DFT results

Crystal	Symmetry	System	Method	Remark	Result
InP	-	Sn(In)–V(In)	HSE06	Sn_In–v_In(0) can rearrange into a lower defect; Sn_In–v_In can rearrange into a lower defect; v_In(0) can rearrange into a lower defect; the host may rearrange around v_In(0); v_In can rearrange into a lower defect	binding energy (positive if they attract) (between neutral defects) 1.21 eV
C13H11ClCuN3	Cmc21, #36	V(C), site 8b at 0.18 0.49 0.23, in equilibrium with the phases into which the crystal would decompose	r2SCAN+rVV10 with HSE06 band edges	-	formation energy with Fermi level in mid gap 0.17 eV
Na3BeAlSi2O8	P21212, #18	(011) face, outermost layer 2 O, subsurface Be, from the bulk band edges	r2SCAN	-	ionization energy 6.93 eV
MgS2O7	P-1, #2	C(O), site 2i at 0.22 0.52 0.86	r2SCAN with HSE06 band edges	-	zero phonon line (hole capture at charge -1) 4.42 eV; relaxation energy (hole capture at charge -1) 2.19 eV; emission peak if radiative (hole capture at charge -1) 2.23 eV; emission width at 300 K (hole capture at charge -1) 0.90 eV
CuMnCl4	P2/m, #10	-	r2SCAN+U+rVV10	-	net magnetic moment 0.67 μB/atom
h-BN	-	C(B)–V(N)	r2SCAN	C_B–v_N can rearrange into a lower defect	metastable transition level above valence band (0/-1) 3.64 eV; metastable transition level above valence band (-1/-2) 2.98 eV
BaLaAlTe4	P21/m	(011) surface, ending in Te over Ba, Te and Te	r2SCAN+rVV10	-	tensile surface stress averaged over directions 0.6 N/m
Tb2SiCl2	P-3m1, #164	Mg(Tb), in the growth that favours it most	r2SCAN+rVV10 with HSE06 band edges	-	formation energy with Fermi level in mid gap 2.20 eV
SiGe	F-43m	Sn migration by the interstitial mechanism, ordered zinc-blende, charge +2	HSE06	In r2SCAN, at the highest saddle, a mostly empty level lies below the host's valence edge, so the defect may not quite hold this charge there; At the highest saddle the closed shell isn't the lowest electronic state	migration barrier (in all three dimensions) 1.71 eV
Sr2ZnO3	Pnma	Li on Zn's site	r2SCAN with HSE06 band edges	-	transition level above valence band (0/-1) 1.00 eV; transition level below conduction band (0/-1) 3.30 eV
GaAlN2	I-42d	(102) surface, ending in GaAlN2 over GaAlN2	r2SCAN	-	filled surface states above valence top 0.36 eV; empty surface states below conduction bottom 0.36 eV; tensile surface stress averaged over directions -0.8 N/m
CaCuIn2	Cmcm, #63	neutral V(In), In-rich	r2SCAN	-	formation energy 1.54 eV
Ba3Bi2(PO4)4	C2/c	O vacancy, site 8f at 0.07 0.32 0.4	HSE06	-	transition level above valence band (+2/0) 3.20 eV; transition level below conduction band (+2/0) 2.34 eV
MoTe2	P-6m2, #187	V(Mo), site 2h at 1/3 2/3 0.32, in the growth that favours it most	r2SCAN+rVV10 with HSE06 band edges	further charges may be stable	formation energy with Fermi level in mid gap 2.69 eV
Cu2ZnGeTe4	I-4, #82	N(Te), in the growth that favours it most	r2SCAN+rVV10 with HSE06 band edges	-	formation energy with Fermi level at valence band top (charge 0) 2.89 eV; formation energy with Fermi level at valence band top (charge -1) 2.92 eV
TlBiSnS3	P21/m, #11	-	r2SCAN+rVV10	-	nearest neighbours (Sn–S) 2.61 Å; nearest neighbours (Bi–S) 2.71 Å; nearest neighbours (Tl–S) 3.14 Å
Ni4Ge3Si	P21/m, #11	(10-1) face, outermost layer Ge, subsurface Ni	r2SCAN	-	work function 4.73 eV
CaSiN2	Pbca, #61	(001) face, outermost layer N, subsurface CaSi, N, N, CaSi, N, N and CaSi, from the bulk band edges	HSE06	-	ionization energy 5.15 eV
Ca3InP3	Pnma	neutral Ca vacancy, site 4c at 0.27 0.25 0.29, Ca-rich	r2SCAN	-	unrelaxed formation energy 4.99 eV; change of net moment 0.0 μB
NZP-type CaTi4(PO4)6	-	(10-14) face, outermost layer O, subsurface Ti2O3, O and PO	r2SCAN	-	calculated gap at face 2.53 eV
TiSiO4	F-43m, #216	Al(Si)	r2SCAN with HSE06 band edges	further charges may be stable	emission width at 300 K (electron capture at charge 0) 0.76 eV
Ca3Ir4Si4	I-43m, #217	neutral V(Ca), Ca-rich	r2SCAN	-	formation energy 2.68 eV
cubic ScF3	-	-	r2SCAN with HSE06 band edges	only lower bounds	n type limit below conduction band -0.08 eV
TaMo3B2C2	Amm2, #38	(001) face, outermost layer C, subsurface Mo and, on the other side, outermost layer C, subsurface Ta	r2SCAN	-	mean surface energy 2.09 J/m²; mean tensile surface stress averaged over directions 5.4 N/m
YBO2Te	Cmc21, #36	(110) face, outermost layer Te, subsurface Y, from the bulk band edges	HSE06	-	electron affinity 3.08 eV
HfGeS	P4/nmm, #129	(100) face, outermost layer half a plane of HfGeS, subsurface HfGeS	r2SCAN	-	work function 4.52 eV
Sr4SnSe5	I4, #79	(100) face, outermost layer half a plane of SnSe, subsurface SrSe, from the bulk band edges	r2SCAN+rVV10	-	electron affinity 2.29 eV
YUSe4	C2/m, #12	-	r2SCAN+rVV10	-	energy above hull 61 meV/atom; cohesive energy 5.16 eV/atom; density 5.95 g/cm³; formation energy with spin-orbit coupling -1.653 eV/atom
SrAg4Sb2	R-3m, #166	(Ag_Sb + Sb_Ag) defect complex, charge: 0	r2SCAN	-	energy to exchange two nearby atoms 1.69 eV
β-TiFeH	Pmma, #51	(001) face, outermost layer half a plane of H, subsurface Ti	r2SCAN	-	outer atoms move out from slab middle (H) -0.13 Å
CaGeN2	I-42d, #122	-	r2SCAN	-	formation energy -0.80 eV/atom
ordered CuIn₀.₅Al₀.₅Se₂	I4̄	praseodymium on the indium site, in the growth that favours it most	r2SCAN with HSE06 band edges	-	formation energy with Fermi level at valence band top (charge 0) 1.26 eV